Relaxed structures from a DFT study of a Si vacancy near the interface of Al2O3 on 4H-SiC(0001)

They can include metastable forms and reference structures, such as a clean host or a free molecule. Learned potentials proposed many of the starting structures, and made any amorphous part.

A periodic cell (Al100C150H8O162Si149, charge +1, net moment 1 μB), relaxed in HSE06:
569
Lattice="10.6706 11.0892 0 -11.5242 11.0892 0 0.2194 0.2714 24.2736" pbc="T T T"
C -3.361 11.892 0.133
C 7.728 11.881 0.114
C -0.746 3.124 0.194
C -3.776 3.765 0.2
C -4.62 6.674 0.223
C 0.376 8.303 0.174
C -5.537 9.644 0.194
C 5.511 9.595 0.189
C -1.213 14.197 0.233
C -4.204 14.82 0.233
C 3.851 15.552 0.186
C -0.028 19.321 0.209
C 0.032 0.099 0.28
C 4.402 4.581 0.339
C 1.352 5.35 0.314
C -7.685 7.542 0.284
C -2.467 8.941 0.271
C -8.533 10.512 0.273
C -0.414 11.224 0.304
C -6.355 12.63 0.332
C 4.736 12.631 0.325
C -2.925 19.966 0.253
C 2.254 2.413 0.369
C -1.632 6.015 0.408
C 2.543 10.601 0.354
C 1.77 13.483 0.38
C 0.841 16.36 0.371
C -2.096 17.077 0.435
C -5.217 17.619 0.371
Si -2.483 2.537 0.775
Si -6.367 6.215 0.776
Si 1.666 7.152 0.761
Si 6.807 8.335 0.826
Si -4.233 8.419 0.809
Si -5.05 11.366 0.817
Si 6.032 11.358 0.807
Si -2.917 13.606 0.808
Si 5.185 14.385 0.844
Si 0.476 1.869 0.854
Si -3.364 5.469 0.895
Si -7.199 9.235 0.916
Si 3.828 9.296 0.862
Si -10.242 9.917 0.889
Si 0.826 9.977 0.921
Si -2.126 10.702 0.882
Si 8.968 10.668 0.855
Si 0.018 12.966 0.888
Si -5.884 14.359 0.906
Si -3.804 16.509 0.94
Si 1.253 18.134 0.869
Si 2.687 4.14 1.003
Si -0.361 4.796 1.026
C 5.066 5.855 1.005
Si -1.222 7.742 0.98
Si -8.038 12.189 0.993
Si 3.048 12.251 1.022
Si 2.196 15.189 1.008
Si -1.642 18.795 0.994
Si -0.835 15.849 1.067
C 4.795 6.157 2.542
C -2.493 2.53 2.704
C -6.364 6.239 2.71
C 1.786 7.009 2.671
C -4.199 8.445 2.723
C 6.898 8.436 2.716
C 3.869 9.175 2.714
C 9.012 10.668 2.749
C -5.058 11.387 2.735
C 6.035 11.386 2.714
C -2.921 13.61 2.739
C 5.18 14.373 2.747
C 0.493 1.813 2.753
C 2.615 4.036 2.837
C -3.361 5.483 2.778
C -1.213 7.724 2.83
C -7.216 9.217 2.787
C -10.19 9.935 2.778
C 0.901 9.948 2.792
C -2.084 10.677 2.772
C -8.054 12.156 2.833
C 3.045 12.17 2.85
C 0.062 12.908 2.782
C -5.904 14.338 2.787
C -3.777 16.548 2.811
C 1.317 18.071 2.776
C -1.652 18.802 2.846
C -0.367 4.76 2.852
C 2.19 15.131 2.853
C -0.805 15.84 2.894
Si 3.078 5.769 3.335
Si 5.183 7.91 3.291
Si -1.227 1.307 3.376
Si 0.912 3.52 3.44
Si -2.094 4.246 3.411
Si -5.077 5.01 3.386
Si 0.078 6.497 3.413
Si -2.938 7.213 3.403
Si -5.918 7.959 3.366
Si -8.917 8.703 3.417
Si 2.177 8.706 3.394
Si -0.808 9.455 3.427
Si -3.788 10.165 3.389
Si 7.31 10.163 3.372
Si -6.756 10.919 3.422
Si 4.339 10.907 3.389
Si -9.771 11.656 3.414
Si 1.325 11.67 3.43
Si -1.653 12.398 3.406
Si -4.621 13.105 3.389
Si 6.466 13.126 3.354
Si -7.609 13.883 3.436
Si 3.491 13.901 3.447
Si -5.481 16.059 3.397
Si 2.617 16.865 3.421
Si -3.364 18.288 3.413
Si -1.23 20.536 3.418
Si 0.486 14.614 3.469
Si -2.517 15.318 3.45
Si -0.369 17.578 3.467
C 3.062 5.757 5.247
C 5.171 7.933 5.216
C -1.226 1.306 5.277
C 0.914 3.515 5.314
C -2.084 4.252 5.297
C -5.074 5.005 5.282
C 0.075 6.482 5.295
C -2.934 7.216 5.291
C -5.92 7.956 5.273
C -8.91 8.694 5.308
C 2.188 8.694 5.279
C -0.799 9.446 5.305
C -3.787 10.166 5.284
C 7.308 10.164 5.267
C -6.769 10.913 5.305
C 4.326 10.899 5.275
C -9.765 11.651 5.3
C 1.333 11.655 5.309
C -1.649 12.395 5.302
C -4.633 13.117 5.288
C 6.457 13.123 5.261
C -7.619 13.872 5.313
C 3.48 13.878 5.323
C 0.489 14.607 5.341
C -2.51 15.334 5.33
C -5.497 16.085 5.288
C 2.618 16.841 5.312
C -0.368 17.568 5.34
C -3.364 18.3 5.298
C -1.226 20.533 5.303
Si 0.481 1.79 5.925
Si 2.626 4.024 5.909
Si -0.37 4.751 5.92
Si -3.364 5.492 5.915
Si -6.344 6.238 5.926
Si 4.756 6.23 5.904
Si 1.777 6.969 5.914
Si -1.223 7.714 5.912
Si -4.217 8.445 5.918
Si 6.873 8.44 5.896
Si -7.198 9.186 5.926
Si 3.902 9.173 5.894
Si -10.189 9.925 5.931
Si 0.911 9.925 5.923
Si -2.085 10.67 5.922
Si 9.012 10.67 5.91
Si -5.062 11.395 5.922
Si 6.033 11.396 5.899
Si -8.055 12.143 5.923
Si 3.047 12.142 5.918
Si 0.056 12.882 5.944
Si -2.938 13.613 5.939
Si 8.156 13.617 5.912
Si -5.906 14.359 5.92
Si 5.192 14.368 5.918
Si 2.197 15.112 5.945
Si -3.79 16.577 5.928
Si -1.657 18.805 5.93
Si -0.8 15.838 5.954
Si 1.338 18.062 5.952
C 0.484 1.786 7.807
C 2.623 4.017 7.798
C -0.374 4.746 7.803
C -3.356 5.494 7.796
C 4.752 6.232 7.792
C 1.769 6.955 7.799
C -1.225 7.711 7.788
C -4.221 8.444 7.802
C 6.869 8.444 7.786
C -7.204 9.185 7.819
C 3.896 9.18 7.791
C 0.917 9.912 7.803
C -2.085 10.668 7.803
C 9.008 10.67 7.795
C -5.072 11.392 7.803
C 6.021 11.394 7.785
C -8.055 12.142 7.803
C 3.046 12.142 7.799
C 0.061 12.875 7.822
C -2.944 13.615 7.823
C 8.148 13.617 7.801
C -5.905 14.365 7.804
C 5.192 14.368 7.804
C 2.195 15.103 7.829
C -0.8 15.835 7.833
C -3.783 16.584 7.806
C 4.326 17.322 7.814
C 1.336 18.049 7.835
C -1.657 18.805 7.805
C 0.485 21.004 7.813
Si -0.811 3.012 8.42
Si 1.335 5.233 8.44
Si -1.652 5.993 8.43
Si -4.632 6.718 8.449
Si 3.47 7.458 8.434
Si 0.482 8.183 8.43
Si -2.513 8.938 8.428
Si 8.576 8.941 8.428
Si 5.598 9.671 8.443
Si 2.619 10.42 8.436
Si -0.367 11.141 8.428
Si -3.378 11.886 8.443
Si 7.715 11.888 8.429
Si -6.343 12.636 8.421
Si 4.756 12.639 8.419
Si -9.327 13.377 8.432
Si 1.773 13.374 8.447
Si -1.234 14.101 8.441
Si -7.191 15.594 8.425
Si 3.907 15.595 8.443
Si -2.08 17.085 8.449
Si -5.063 17.808 8.441
Si -0.799 22.231 8.429
Si -5.495 9.671 8.459
Si -8.485 10.423 8.452
Si -4.204 14.875 8.457
Si 6.891 14.875 8.451
Si 0.907 16.323 8.471
Si 3.042 18.549 8.458
Si 0.049 19.279 8.454
C -0.827 2.992 10.298
C 1.329 5.21 10.347
C -1.637 6.007 10.301
C -4.628 6.712 10.331
C 3.457 7.452 10.33
C 0.488 8.168 10.321
C -2.519 8.945 10.303
C 8.568 8.946 10.306
C 2.615 10.432 10.34
C -0.363 11.124 10.308
C -3.4 11.879 10.338
C 7.689 11.879 10.326
C -6.344 12.649 10.291
C 4.752 12.649 10.292
C -9.323 13.38 10.341
C -1.247 14.083 10.318
C -7.191 15.586 10.319
C 3.906 15.586 10.339
C -2.067 17.099 10.322
C -5.061 17.804 10.322
C 0.054 19.264 10.348
C -0.797 22.215 10.313
C -5.506 9.665 10.363
C 5.583 9.663 10.351
C -8.487 10.434 10.356
C 1.777 13.378 10.357
C -4.193 14.895 10.372
C 6.898 14.894 10.369
C 0.901 16.302 10.379
C 3.031 18.543 10.354
Si 0.476 1.773 10.887
Si 2.631 4.012 10.929
Si -0.41 4.728 10.927
Si 4.764 6.23 10.925
Si 1.755 6.926 10.945
Si -1.235 7.728 10.939
Si 3.877 9.173 10.943
Si 0.913 9.886 10.931
Si -2.091 10.66 10.897
Si 8.996 10.663 10.896
Si 0.053 12.857 10.897
Si -2.959 13.6 10.9
Si 8.13 13.597 10.891
Si -5.895 14.364 10.908
Si 5.199 14.361 10.923
Si 4.342 17.32 10.943
Si -3.308 5.552 11.024
Si -4.217 8.429 10.988
Si 6.87 8.43 10.986
Si -7.215 9.177 10.955
Si -5.116 11.394 10.976
Si 5.974 11.389 10.973
Si -8.033 12.165 10.95
Si 3.065 12.161 10.952
Si 2.204 15.101 10.952
Si -0.841 15.82 10.954
Si -3.744 16.647 11.031
Si 1.326 18.022 10.97
Si -1.672 18.823 10.959
Si 0.48 20.981 10.957
H 0.502 1.733 12.362
H 4.733 6.205 12.415
H 0.073 12.808 12.374
H 4.319 17.293 12.433
O -0.53 4.64 12.508
O -2.002 10.731 12.533
O 9.065 10.732 12.531
O -0.975 15.736 12.537
O 2.792 4.02 12.61
O 1.839 6.876 12.605
O -1.344 7.899 12.591
O -4.177 8.296 12.585
O 6.897 8.303 12.585
O -7.327 9.275 12.603
O 3.745 9.262 12.598
O 0.897 9.684 12.571
O 5.743 11.435 12.606
O -5.341 11.461 12.61
O 3.204 12.248 12.633
O -7.888 12.26 12.63
O -3.063 13.529 12.566
O 8.011 13.527 12.557
O -5.896 14.285 12.58
O 5.187 14.272 12.599
O 2.362 15.106 12.636
O 1.399 17.977 12.63
O -1.795 18.997 12.613
O 0.459 20.783 12.604
O -3.1 5.72 12.65
O -3.563 16.831 12.655
Al -2.977 7.425 13.535
Al -6.854 10.839 13.47
Al 4.236 10.836 13.474
Al -7.473 14.002 13.528
Al -3.444 18.508 13.549
Al -1.734 4.058 13.645
Al 2.024 8.479 13.635
Al 3.604 13.984 13.562
Al -0.931 9.432 13.653
Al -4.613 13.424 13.733
Al -2.149 15.133 13.691
Al 1.565 19.562 13.677
Al -1.401 20.514 13.69
Al -1.949 12.108 13.761
Al 9.119 12.114 13.751
Al 6.47 13.435 13.753
Al 2.551 5.394 13.923
Al 2.119 16.473 13.957
O -0.774 2.585 14.14
O -1.182 13.668 14.182
O -0.617 11.092 14.424
O 10.429 11.089 14.433
O -3.362 3.758 14.579
O -2.387 8.897 14.598
O -8.392 10.097 14.602
O 2.721 10.123 14.604
O -3.562 12.097 14.597
O 7.515 12.102 14.608
O -6.384 13.033 14.626
O -3.784 14.837 14.582
O -2.861 19.98 14.624
O 3.937 4.373 14.711
O 2.875 7.055 14.709
O 0.482 8.764 14.722
O 4.698 13.023 14.656
O 2.422 18.135 14.737
O 3.486 15.441 14.758
O 0.031 19.873 14.781
Al -10.049 10.972 14.872
Al 1.087 10.998 14.902
O -9.541 12.683 14.913
O 1.607 12.705 14.934
O 1.27 4.5 14.953
O -1.325 5.183 15.034
O 0.833 15.593 14.981
Al 0.697 2.749 15.07
O -5.973 10.481 15.145
Al 0.294 13.835 15.106
O -1.763 16.257 15.09
O -3.445 6.812 15.226
O 5.113 10.495 15.169
O -3.893 17.882 15.25
Al -3.111 5.13 15.69
Al -3.573 16.195 15.73
Al -4.423 11.18 15.774
Al 6.675 11.171 15.796
Al 0.139 5.439 15.964
Al -0.29 16.54 15.996
Al -7.3 9.594 16.063
Al 3.789 9.592 16.076
Al -2.942 8.381 16.201
Al -6.793 12.435 16.23
Al -3.393 19.441 16.229
Al 4.292 12.384 16.259
Al -7.088 15.443 16.397
Al 3.977 15.411 16.45
Al 2.816 7.128 16.466
Al 0.353 8.589 16.513
Al 2.388 18.22 16.494
O 0.938 6.864 16.574
O -10.55 10.628 16.639
O 0.518 17.959 16.619
Al -0.077 19.687 16.614
O -0.159 2.38 16.661
O 0.595 10.593 16.65
O -0.514 13.411 16.7
O -6.591 7.982 16.813
O 4.506 8.014 16.833
O 2.26 8.823 16.813
O -5.307 15.439 16.755
O 5.756 15.424 16.778
O -8.81 8.856 16.867
O -3.745 10.004 16.884
O 7.331 9.988 16.92
O 5.956 12.44 16.92
O -5.135 12.458 16.895
O -7.644 11.098 17.029
O -1.38 8.485 17.13
O 3.471 11.037 17.123
O -7.496 13.831 17.117
O 3.25 5.507 17.235
O 3.589 13.774 17.177
O -1.846 19.525 17.169
O -2.219 5.052 17.3
O 2.793 16.581 17.286
O -2.677 16.106 17.358
Al 0.212 0.914 17.557
O 0.345 4.695 17.64
Al -0.154 11.941 17.603
O -3.817 7.441 17.691
Al -4.673 14.023 17.701
Al 6.403 14.017 17.695
O -0.1 15.764 17.653
O -4.276 18.505 17.73
Al -1.068 3.564 17.773
Al -1.482 14.603 17.774
Al -9.193 10.427 17.852
Al 1.914 10.245 17.957
O -2.993 13.665 18.099
O 8.084 13.719 18.107
Al -5.483 7.769 18.184
Al 5.602 7.801 18.204
Al -2.492 6.45 18.344
Al 1.893 5.142 18.394
O -9.706 12.161 18.379
Al 1.433 16.209 18.44
Al -2.961 17.505 18.394
O 1.439 11.991 18.495
O -1.44 11.171 18.561
O 9.619 11.256 18.552
Al 2.815 13.094 18.615
Al -8.268 13.173 18.563
O 0.115 20.105 18.648
Al -4.018 10.307 18.663
Al 7.123 10.323 18.705
O 0.56 9.095 18.756
Al -1.243 9.087 18.948
O -5.591 9.473 18.868
O 5.57 9.454 18.987
Al -1.656 20.085 18.991
O 2.374 3.537 19.188
O 1.908 14.564 19.209
O -0.495 2.667 19.298
O 2.853 9.504 19.338
O -0.902 13.676 19.273
O -1.302 7.233 19.37
O -8.439 9.986 19.357
Al -2.366 12.503 19.423
Al 8.712 12.572 19.417
O -5.391 14.54 19.359
O 5.701 14.525 19.366
O -5.746 6.452 19.506
O -6.948 12.264 19.487
O -1.8 18.289 19.463
O 1.814 6.445 19.632
O 5.237 6.523 19.572
O -2.958 9.292 19.59
O 8.183 9.305 19.637
O -4.175 11.888 19.554
O 6.916 11.911 19.58
O 4.113 12.157 19.609
Al -6.824 10.455 19.67
O 1.237 17.497 19.697
O -2.981 5.499 19.758
Al 4.273 10.363 19.759
O -3.526 16.616 19.818
Al 1.337 19.496 19.843
Al -4.64 5.102 19.939
Al 1.613 8.351 20.034
Al -5.173 16.196 19.986
Al 1.005 2.893 20.145
Al 0.548 13.926 20.18
Al -5.58 13.103 20.446
Al 5.495 13.125 20.462
O -7.737 8.12 20.611
Al -1.647 6.324 20.89
Al -6.676 6.893 21.047
O -0.979 9.639 20.984
Al -2.22 17.396 20.988
O -1.345 20.767 21.004
Al 4.27 6.835 21.086
O -10.014 12.513 21.093
O 1.103 12.477 21.097
O 0.719 4.283 21.178
O -1.871 12.17 21.199
O 9.165 12.223 21.213
O 0.219 15.287 21.22
Al 1.627 5.92 21.446
Al -2.666 9.185 21.389
Al 8.465 9.175 21.439
O -6.618 10.319 21.434
Al 1.032 16.923 21.44
O 2.796 7.727 21.46
O 4.318 10.043 21.526
Al -0.29 11.263 21.498
Al 10.717 11.356 21.492
O 0.925 20.154 21.529
O 3.495 5.323 21.598
O 0.017 7.019 21.613
O 1.259 9.517 21.571
O -7.007 13.615 21.641
O 4.008 13.66 21.629
O 2.985 16.576 21.612
O -2.814 7.393 21.699
O -4.649 5.148 21.779
O -5.371 7.879 21.844
O -4.27 13.412 21.779
O 6.788 13.444 21.793
O -5.184 16.16 21.836
O -0.595 17.949 21.758
O -3.451 18.48 21.773
O -1.813 4.757 22.004
Al -8.096 9.343 22.044
O 7.171 10.343 21.958
O -3.882 10.368 21.966
O -2.324 15.801 22.032
O 5.443 7.777 22.056
Al -8.491 12.576 22.129
Al 2.567 12.58 22.152
Al 2.814 9.323 22.389
Al -3.229 12.009 22.386
Al 7.803 12.022 22.379
Al -3.412 3.983 22.505
Al -0.119 8.66 22.494
Al 5.699 9.543 22.521
Al -5.39 9.596 22.506
Al -3.879 15.014 22.537
Al -0.48 19.651 22.526
Al -4.216 6.791 22.565
Al 3.527 15.19 22.63
Al -0.215 4.278 22.711
Al -7.385 15.159 22.678
Al -4.821 17.799 22.682
Al -0.719 15.352 22.758
O -8.353 10.995 23.045
O -7.544 8.105 23.149
O -1.828 9.164 23.144
O 2.755 11.041 23.137
O -11.18 11.345 23.146
O -2.24 20.206 23.135
O 2.729 2.882 23.197
O 1.237 5.368 23.201
O -0.117 11.425 23.171
O 2.191 13.952 23.201
O 0.775 16.397 23.234
H -6.141 12.885 23.512
H 4.916 12.905 23.506
H -1.381 6.339 23.593
H -1.818 17.397 23.622
O 3.262 8.294 24.246
